First-principles data

4H-silicon carbide (P6₃mc), S dopant on a C site (S_C), 4H polytype, charge +1, spin 1/2, on the hexagonal site of C, about Cs symmetry, nucleus: C with 4 Si at 1.88 to 1.90 Å, 4.46 Å from the atom with the most spin, mean of 3 alike by r²SCAN on HSE06 geometries (remark: in a test radical the isotropic part was over 25% off the all-electron value) → isotropic ¹³C hyperfine coupling constant 23.3 MHz, anisotropic ¹³C HFC A_aniso (A∥ = A_iso + 2A_aniso) 0.94 MHz